formula	system	theory	remark	result
Si0.5Ge0.5(100), with OH on each dimer's Si and H on its Ge, on alternate sides of the row	reaction O-H* + Hf(NMe2)4 → O-Hf(NMe2)3* + HNMe2 (first ligand exchange), 1.22 nm² cell	r²SCAN+rVV10	one random arrangement of the alloy	length of the newly formed Hf-O bond in the product 1.98 angstrom
amorphous TiO2 with 4.1 OH/nm²	reaction O-H* + Hf(OiPr)4 → O-Hf(OiPr)3* + iPrOH (Hf(OiPr)4 = tetraisopropoxohafnium), 1.46 nm² cell	r²SCAN+rVV10	includes a surface proton's move; one patch of a glass that a learned potential made; the path is probably at a poor site	Hf–O bond length of the newly formed bond in the product 2.23 angstrom
hydroxylated monoclinic ZrO2(-111), with 2.3 terminal OH, 2.3 bridging OH and 2.3 H2O per nm²	reaction O-H* + HfCl4 → O-HfCl3* + HCl (first ligand exchange), 1.33 nm² cell	r²SCAN+rVV10	-	new Hf-O bond length in the product 2.06 angstrom
bare monoclinic HfO2(-111)	reaction HfCl4 → HfCl3* + Cl* (dissociative adsorption), 1.31 nm² cell	r²SCAN+rVV10	-	length of the newly formed Hf-O bond in the product 1.95 angstrom; length of the newly formed Cl-Hf bond in the product 2.42 angstrom
hydroxyl-terminated α-Al2O3(0001), 15.3 bridging OH per nm²	reaction O-H* + HfI4 → O-HfI3* + HI (first ligand exchange), 1.37 nm² cell	r²SCAN+rVV10	-	length of the newly formed Hf-O bond in the product 1.95 angstrom
α-quartz SiO2(10-10) with 7.6 vicinal silanols per nm²	reaction O-H* + HfCl4 → O-HfCl3* + HCl (first ligand exchange), 1.31 nm² cell	r²SCAN+rVV10	-	length of the newly formed Hf-O bond in the product 1.91 angstrom
OH/H-terminated Si(100)-(2×1), one of each per dimer, with all OH groups on the same side of the dimer row	reaction O-H* + HfCl4 → O-HfCl3* + HCl (first ligand exchange), 1.18 nm² cell	r²SCAN+rVV10	-	length of the newly formed Hf-O bond in the product 1.92 angstrom
amorphous Ta2O5 with 4.7 OH/nm²	reaction O-H* + Hf(OtBu)4 → O-Hf(OtBu)3* + tBuOH (Hf(OtBu)4 = tetrakis(tert-butoxo)hafnium), 1.27 nm² cell	r²SCAN+rVV10	one patch of a glass that a learned potential made; the slab has a lower form	Hf–O bond length of the newly formed bond in the product 1.93 angstrom
amorphous MoO3, OH coverage 4.1 nm⁻² (native MoOx model)	reaction O-H* + HfCp(NMe2)3 → O-Hf(C5H5)(NMe2)2* + HNMe2 (HfCp(NMe2)3 = (cyclopentadienyl)tris(dimethylamido)hafnium), 1.46 nm² cell	r²SCAN+rVV10	one patch of a glass that a learned potential made	Hf–O bond length of the newly formed bond in the product 2.06 angstrom
OH/NH-covered β-Si3N4(0001), with 6.0 OH nm⁻² and 6.0 NH nm⁻²	reaction O-H* + HfCp(NMe2)3 → O-Hf(C5H5)(NMe2)2* + HNMe2 (HfCp(NMe2)3 = (cyclopentadienyl)tris(dimethylamido)hafnium), 1.50 nm² cell	r²SCAN+rVV10	the slab has a lower form	Hf–O bond length of the newly formed bond in the product 2.04 angstrom
amorphous InGaZnO4 with 6.9 OH per nm²	reaction O-H* + HfCl4 → O-HfCl3* + HCl, 1.16 nm² cell	r²SCAN+rVV10	one patch of a glass that a learned potential made; the slab has a lower form	Hf–O bond length of the newly formed bond in the product 1.86 angstrom
Cu2O(100) with 5.6 bridging OH per nm² (a model of copper's native oxide)	reaction O-H* + Hf(OiPr)4 → O-Hf(OiPr)3* + iPrOH (Hf(OiPr)4 = tetraisopropoxohafnium), 1.43 nm² cell	r²SCAN+rVV10	-	Hf–O bond length of the newly formed bond in the product 1.95 angstrom